Simulation summary

Within r2SCAN, Zr₆CuPb₂ (P-62m, #189) is found to have a shear modulus of 57 GPa and a Young's modulus of 145 GPa. Cu₂HgSiTeS₃ (Cm, #8) was studied in r2SCAN, where its shear modulus equals 27 GPa and its Young's modulus equals 71 GPa. Within r2SCAN, distrontium germanide (Sr₂Ge) (Fm-3m, #225) is found to have a shear modulus of 19 GPa and a Young's modulus of 48 GPa. Pt5Cu2Ge (Pbam) was studied in r2SCAN, where its shear modulus equals 53 GPa and its Young's modulus equals 147 GPa. In₂Se₂S (P6₁, #169) was studied in r2SCAN, where its shear modulus equals 13 GPa and its Young's modulus equals 33 GPa. Nb₂S (P4/nmm, #129) was studied in r2SCAN, where its shear modulus equals 51 GPa and its Young's modulus equals 124 GPa. Within r²SCAN+D4, GeSeS (P2₁/c, #14) is found to have a shear modulus of 7 GPa and a Young's modulus of 19 GPa. Within r²SCAN+U, SrCuZnF7 (P21/c) is found to have a shear modulus of 26 GPa and a Young's modulus of 69 GPa. SrV₂O₅ (Pmmn, #59) was studied in r²SCAN+U, where its shear modulus equals 46 GPa and its Young's modulus equals 113 GPa. Within r2SCAN, CuNi₃O₆ (Cmmm, #65) is found to have a shear modulus of 80 GPa and a Young's modulus of 214 GPa. Within r2SCAN, Pu2ZnGa3 (P63/mmc) is found to have a shear modulus of 43 GPa and a Young's modulus of 108 GPa. Within r2SCAN, HfSe₅ (Cmcm, #63) is found to have a shear modulus of 12 GPa and a Young's modulus of 31 GPa.